Calculated properties

Crystal & Space group & Case & Theory & Result \\
\hline
Sb4O4BrF3 & Pc & - & r2SCAN+rVV10 & shear modulus 13 GPa; tensile modulus 33 GPa \\
Al$_{7}$Sn$_{2}$GeSiSb$_{7}$ & P3m1 & - & r2SCAN+rVV10 & energy above the lowest-energy combination of other phases 37 meV per atom; cohesive energy 3.57 eV/atom \\
Bi2In2Te5 & P-3m1 & - & rev-vdW-DF2 & D$_{calc}$ 6.65 g/cc; energy above the lowest-energy combination of other phases 3 meV per atom \\
BaNb2O6 & R3m & - & G0W0 from r2SCAN (with r2SCAN's spin-orbit coupling added) & calculated E$_{g}$^dir (G0W0+SOC) 3.66 eV; calculated difference between the direct and fundamental band gaps (G0W0+SOC) 0.00 eV \\
CaThH$_{4}$ & P4/mmm & spin-orbit: if heavy & the bands' velocities (r2SCAN, with PBEsol's spin-orbit correction) & plasma frequency ω$_{p}$ (r²SCAN, with any spin-orbit correction) 3.72 eV \\
La$_{5}$Bi$_{2}$Th$_{3}$SbO$_{8}$Te & P4mm & - & DFT-HSE06 & calculated smallest direct band-gap energy E$_{g}$,dir 0.37 eV; D$_{calc}$ 8.30 g/cc; energy above the lowest-energy combination of other phases 89 meV per atom \\
RhIr4 & I4/m & - & DFT-r2SCAN & formation enthalpy -0.02 eV/atom \\
Ga$_{5}$Al$_{10}$Sb$_{8}$As$_{7}$ & C2 & - & r2SCAN+rVV10 & formation enthalpy -0.36 eV/atom \\
Na$_{7}$Ge$_{3}$Se$_{7}$ & P$\bar{1}$ & - & r2SCAN+rVV10 & net magnetic moment μ 0.00 Bohr magnetons per atom \\
GeSi & P63mc & temperature: 300 & DFT-HSE06 & κ$_{L}$ along the highest-κ$_{L}$ direction (BTE, HSE06, 300 K) 108.45 W/m-K; κ$_{L}$,avg (300 K, isotopically pure, BTE, HSE06) 146.16 W/m-K; τ$_{4ph}$⁻¹/τ$_{tot}$⁻¹ for heat-carrying phonons at room temperature (HSE06, Boltzmann equation) 10.3 %; κ-weighted median phonon MFP (HSE06, BTE, 300 K) 809.5 nm; lattice thermal conductivity along the a axis at room temperature from the Boltzmann transport equation with HSE06 108.45 W/m-K; κ$_{ph}$,b (300 K, HSE06 BTE) 108.45 W/m-K \\
TlAlF$_{4}$ & P4/mmm & - & HSE06 with spin-orbit coupling where it matters, averaged at 300 K, over all directions & average hole effective mass (HSE06) 1.53 mₑ \\
MgCd$_{5}$As$_{4}$ & Ibca & temperature: 300 & r2SCAN+rVV10 & lattice thermal conductivity along the most conductive direction at room temperature (BTE, r2SCAN) 0.50 W/m-K; direction-averaged phonon thermal conductivity of the isotopically pure crystal at room temperature from the Boltzmann transport equation with r2SCAN 0.45 W/m-K; four-phonon (4ph) share of scattering among the phonons responsible for heat transport at room temperature from the Peierls–Boltzmann equation in r2SCAN 20.4 %; r2SCAN BTE mean free path Λ$_{50}$ at 50% thermal conductivity accumulation at room temperature 25.6 nm; κ$_{L}$ along a at room temperature (BTE, r2SCAN) 0.44 W/m-K; lattice thermal conductivity along the b axis at room temperature (BTE, r2SCAN) 0.50 W/m-K \\